VSe$_2$F$_5$ in P$\bar{1}$ by r2SCAN+U+rVV10 => average net Bader charge per V atom 2.44 e, average net Bader charge per Se atom 0.43 e, average net Bader charge per F atom -0.66 e
Ag$_2$ZnAl in Cm by r2SCAN => average net Bader charge per Ag atom -0.49 e, average net Bader charge per Zn atom 0.08 e, average net Bader charge per Al atom 0.91 e
K$_5$OsO$_6$ in C2/m by r2SCAN => average net Bader charge per K atom 0.83 e, average net Bader charge per Os atom 2.72 e, average net Bader charge per O atom -1.15 e
Cs$_3$AcBi$_2$Te$_6$ in C2/m by r2SCAN+rVV10 => average net Bader charge per Cs atom 0.75 e, average net Bader charge per Bi atom 0.90 e, average net Bader charge per Ac atom 1.91 e, average net Bader charge per Te atom -1.00 e